Calculated properties

According to DFT-r2SCAN, fresnoite (Ba₂TiSi₂O₈) has a mean electron effective mass of 4.40 electron masses.
At the DFT-r2SCAN level, CaNi₅As₂ (No. 71) shows a states at the Fermi level per eV per atom of its element (Ca 3d) of 0.21, a states at the Fermi level per eV per atom of its element (Ni 3d) of 0.75, a states at the Fermi level per eV per atom of its element (As 4s) of 0.030 and a states at the Fermi level per eV per atom of its element (As 4p) of 0.39.
According to DFT-r2SCAN, AgPtInO₄ (No. 74) has a mean electron effective mass of 0.48 electron masses.
At the DFT-r2SCAN level, Ni₄Pt₅ (No. 139) shows a colour CIELAB (L*) of 88, a colour CIELAB (a*) of -1, a colour CIELAB (b*) of 5 and a colour CIELAB (C*) of 5.
According to DFT-r2SCAN, PuO(AsO₄) (No. 15) has an energy above hull of 35 meV/atom, a cohesive energy of 5.04 eV/atom, a density of 6.05 g/cm³ and a formation energy with spin-orbit coupling of -2.185 eV/atom.
According to DFT-r2SCAN, Sc₃Mg₂Pd₃ (No. 71) has a width of hyperbolic range of 0.00 eV and a mean interband ε2 from 800 to 2500 nm of 34.
At the DFT-r2SCAN level, HfNi3Zn9 (C2/m) shows an electrons per atom (filled shells, Hf 5d) of 3.7, a band centre from the Fermi level (filled shells, Hf 5d) of -2.26 eV, an electrons per atom (filled shells, Ni 3d) of 9.0, a band centre from the Fermi level (filled shells, Ni 3d) of -1.91 eV, an electrons per atom (filled shells, Zn 3d) of 10 and a band centre from the Fermi level (filled shells, Zn 3d) of -7.56 eV.
According to r2SCAN+U+rVV10, RbMnI₂Br (No. 108) has a volume of 36.2 Å³ per atom.
At the r2SCAN+rVV10 level, Au₂SnTe₃ (No. 12) shows a volume of 29.7 Å³ per atom.
At the DFT-r2SCAN level, HfCu₅Zn₇ (No. 44) shows a nearest neighbours (Cu–Cu) of 2.42 Å, a nearest neighbours (Cu–Zn) of 2.45 Å and a nearest neighbours (Hf–Zn) of 2.88 Å.
At the DFT-r2SCAN level, La3Y2Sc (Cmmm) shows a nearest neighbours (La–Sc) of 3.35 Å and a nearest neighbours (La–Y) of 3.55 Å.
At the DFT-r2SCAN level, Ca₃TaAs₃O (No. 62) shows an electron density of states mass of 1.8 m_e, an effective density of conduction states at 300 K of 6.2e+19 per cm³, a distance to the next conduction band of 0.00 eV, a hole mass of 1.8 m_e, a hole density of states mass of 2.6 m_e and an effective density of valence states at 300 K of 1.1e+20 per cm³.